Q: What does r2SCAN+rVV10 give for AuAsO4 (#15)?
A: The net magnetization is 0.00 Bohr magnetons per atom.

Task: estimate the strained cells' levels (r2SCAN, without spin-orbit coupling) result for Ba2YInSe5 (Cmc21).
Answer: DP constant for holes 1.2 eV